{"compound": "Sr2PdH6", "space_group": "I4/mmm", "method": "r²SCAN", "imaginary part of the dielectric constant due to interband transitions at 3 eV": 2.2, "imaginary part of the dielectric constant due to interband transitions at 5 eV": 1.8}
{"compound": "Ir2NiGa", "space_group": "P4/mmm", "method": "r²SCAN", "imaginary part of the dielectric constant due to interband transitions at 3 eV": 17, "imaginary part of the dielectric constant due to interband transitions at 5 eV": 6.9}
{"compound": "La5Ir2Pt2", "space_group": "Cmce", "method": "r²SCAN", "imaginary part of the dielectric constant due to interband transitions at 0.5 eV": 83, "imaginary part of the dielectric constant due to interband transitions at 0.75 eV": 67, "imaginary part of the dielectric constant due to interband transitions at 1 eV": 45, "imaginary part of the dielectric constant due to interband transitions at 1.25 eV": 31, "imaginary part of the dielectric constant due to interband transitions at 1.5 eV": 24, "imaginary part of the dielectric constant due to interband transitions at 2 eV": 18}
{"compound": "Ag5SeF2", "space_group": "Cm", "method": "r²SCAN", "imaginary part of the dielectric constant due to interband transitions at 3 eV": 5.6, "imaginary part of the dielectric constant due to interband transitions at 5 eV": 4.4}
{"compound": "Nb3Pt4Al2", "space_group": "C2/m", "method": "r²SCAN", "imaginary part of the dielectric constant due to interband transitions at 0.5 eV": 47, "imaginary part of the dielectric constant due to interband transitions at 0.75 eV": 41, "imaginary part of the dielectric constant due to interband transitions at 1 eV": 40, "imaginary part of the dielectric constant due to interband transitions at 1.25 eV": 40, "imaginary part of the dielectric constant due to interband transitions at 1.5 eV": 42, "imaginary part of the dielectric constant due to interband transitions at 2 eV": 29}
{"compound": "FeB-type LaCu", "method": "r²SCAN", "imaginary part of the dielectric constant due to interband transitions at 0.5 eV": 66, "imaginary part of the dielectric constant due to interband transitions at 0.75 eV": 55, "imaginary part of the dielectric constant due to interband transitions at 1 eV": 47, "imaginary part of the dielectric constant due to interband transitions at 1.25 eV": 43, "imaginary part of the dielectric constant due to interband transitions at 1.5 eV": 35, "imaginary part of the dielectric constant due to interband transitions at 2 eV": 16}
{"compound": "CaYPd6", "space_group": "P-6m2", "method": "r²SCAN", "imaginary part of the dielectric constant due to interband transitions at 0.5 eV": 61, "imaginary part of the dielectric constant due to interband transitions at 0.75 eV": 29, "imaginary part of the dielectric constant due to interband transitions at 1 eV": 22, "imaginary part of the dielectric constant due to interband transitions at 1.25 eV": 19, "imaginary part of the dielectric constant due to interband transitions at 1.5 eV": 15, "imaginary part of the dielectric constant due to interband transitions at 2 eV": 13}
{"compound": "VCoRhZn", "space_group": "P4mm", "method": "r²SCAN", "imaginary part of the dielectric constant due to interband transitions at 0.5 eV": 45, "imaginary part of the dielectric constant due to interband transitions at 0.75 eV": 34, "imaginary part of the dielectric constant due to interband transitions at 1 eV": 35, "imaginary part of the dielectric constant due to interband transitions at 1.25 eV": 36, "imaginary part of the dielectric constant due to interband transitions at 1.5 eV": 29, "imaginary part of the dielectric constant due to interband transitions at 2 eV": 31}
{"compound": "Sc5Pt4Si6", "space_group": "Immm", "method": "r²SCAN", "imaginary part of the dielectric constant due to interband transitions at 0.5 eV": 33, "imaginary part of the dielectric constant due to interband transitions at 0.75 eV": 24, "imaginary part of the dielectric constant due to interband transitions at 1 eV": 20, "imaginary part of the dielectric constant due to interband transitions at 1.25 eV": 18, "imaginary part of the dielectric constant due to interband transitions at 1.5 eV": 19, "imaginary part of the dielectric constant due to interband transitions at 2 eV": 19}
{"compound": "Mg8Rh2Ag", "space_group": "Cmmm", "method": "r²SCAN", "imaginary part of the dielectric constant due to interband transitions at 3 eV": 11, "imaginary part of the dielectric constant due to interband transitions at 5 eV": 3.4}
{"compound": "Sr2Rh3Ge2", "space_group": "Pmma", "method": "r²SCAN", "imaginary part of the dielectric constant due to interband transitions at 0.5 eV": 38, "imaginary part of the dielectric constant due to interband transitions at 0.75 eV": 24, "imaginary part of the dielectric constant due to interband transitions at 1 eV": 23, "imaginary part of the dielectric constant due to interband transitions at 1.25 eV": 31, "imaginary part of the dielectric constant due to interband transitions at 1.5 eV": 29, "imaginary part of the dielectric constant due to interband transitions at 2 eV": 17}
{"compound": "Mg5RhPt4", "space_group": "P4/mmm", "method": "r²SCAN", "imaginary part of the dielectric constant due to interband transitions at 0.5 eV": 97, "imaginary part of the dielectric constant due to interband transitions at 0.75 eV": 57, "imaginary part of the dielectric constant due to interband transitions at 1 eV": 36, "imaginary part of the dielectric constant due to interband transitions at 1.25 eV": 28, "imaginary part of the dielectric constant due to interband transitions at 1.5 eV": 23, "imaginary part of the dielectric constant due to interband transitions at 2 eV": 15}
{"compound": "BaIn2Sb2", "space_group": "R-3m", "method": "r²SCAN+rVV10", "imaginary part of the dielectric constant due to interband transitions at 3 eV": 19, "imaginary part of the dielectric constant due to interband transitions at 5 eV": 7.2}
{"compound": "Rh2AgSn", "space_group": "Fm-3m", "method": "r²SCAN", "imaginary part of the dielectric constant due to interband transitions at 3 eV": 11, "imaginary part of the dielectric constant due to interband transitions at 5 eV": 6.4}
{"compound": "Ca3Zn2Si4", "space_group": "C2/m", "method": "r²SCAN", "imaginary part of the dielectric constant due to interband transitions at 3 eV": 12, "imaginary part of the dielectric constant due to interband transitions at 5 eV": 7.2}
{"compound": "Ti4PdPt", "space_group": "P4/mmm", "method": "r²SCAN", "imaginary part of the dielectric constant due to interband transitions at 0.5 eV": 35, "imaginary part of the dielectric constant due to interband transitions at 0.75 eV": 40, "imaginary part of the dielectric constant due to interband transitions at 1 eV": 41, "imaginary part of the dielectric constant due to interband transitions at 1.25 eV": 37, "imaginary part of the dielectric constant due to interband transitions at 1.5 eV": 34, "imaginary part of the dielectric constant due to interband transitions at 2 eV": 29}
{"compound": "HfTiRuRh", "space_group": "P4mm", "method": "r²SCAN", "imaginary part of the dielectric constant due to interband transitions at 0.5 eV": 54, "imaginary part of the dielectric constant due to interband transitions at 0.75 eV": 38, "imaginary part of the dielectric constant due to interband transitions at 1 eV": 22, "imaginary part of the dielectric constant due to interband transitions at 1.25 eV": 20, "imaginary part of the dielectric constant due to interband transitions at 1.5 eV": 20, "imaginary part of the dielectric constant due to interband transitions at 2 eV": 16}
{"compound": "VCr2Fe", "space_group": "F-43m", "method": "r²SCAN", "imaginary part of the dielectric constant due to interband transitions at 0.5 eV": 22, "imaginary part of the dielectric constant due to interband transitions at 0.75 eV": 29, "imaginary part of the dielectric constant due to interband transitions at 1 eV": 39, "imaginary part of the dielectric constant due to interband transitions at 1.25 eV": 41, "imaginary part of the dielectric constant due to interband transitions at 1.5 eV": 34, "imaginary part of the dielectric constant due to interband transitions at 2 eV": 24}
{"compound": "YAg8Zn4", "space_group": "I4/mmm", "method": "r²SCAN", "imaginary part of the dielectric constant due to interband transitions at 0.5 eV": 91, "imaginary part of the dielectric constant due to interband transitions at 0.75 eV": 71, "imaginary part of the dielectric constant due to interband transitions at 1 eV": 49, "imaginary part of the dielectric constant due to interband transitions at 1.25 eV": 34, "imaginary part of the dielectric constant due to interband transitions at 1.5 eV": 18, "imaginary part of the dielectric constant due to interband transitions at 2 eV": 10}
{"compound": "ScTi2Co2", "space_group": "I4/mmm", "method": "r²SCAN", "imaginary part of the dielectric constant due to interband transitions at 3 eV": 18, "imaginary part of the dielectric constant due to interband transitions at 5 eV": 8.7}
{"compound": "Hf2NiGeSi", "space_group": "C2/m", "method": "r²SCAN", "imaginary part of the dielectric constant due to interband transitions at 0.5 eV": 53, "imaginary part of the dielectric constant due to interband transitions at 0.75 eV": 30, "imaginary part of the dielectric constant due to interband transitions at 1 eV": 27, "imaginary part of the dielectric constant due to interband transitions at 1.25 eV": 21, "imaginary part of the dielectric constant due to interband transitions at 1.5 eV": 21, "imaginary part of the dielectric constant due to interband transitions at 2 eV": 22}
{"compound": "HfPd2Cu", "space_group": "Pmmn", "method": "r²SCAN", "imaginary part of the dielectric constant due to interband transitions at 3 eV": 17, "imaginary part of the dielectric constant due to interband transitions at 5 eV": 10}
{"compound": "anti-ThCr2Si2-type Ho2BiO2", "method": "r²SCAN", "imaginary part of the dielectric constant due to interband transitions at 3 eV": 1.3, "imaginary part of the dielectric constant due to interband transitions at 5 eV": 9.1}
{"compound": "Mg5Ag4Au", "space_group": "P4/mmm", "method": "r²SCAN", "imaginary part of the dielectric constant due to interband transitions at 3 eV": 3.4, "imaginary part of the dielectric constant due to interband transitions at 5 eV": 2.5}